We ran PET-OMat-S (machine-learned potential) on TiSiO4 in Cmmm and found that its Voigt–Reuss–Hill shear modulus is 143.3 GPa and its Young's modulus (Voigt–Reuss–Hill average) is 358.5 GPa. We ran GLLB-SC on GaB5N3P3 in P-6m2 and found that its calculated band gap is 1.00 eV.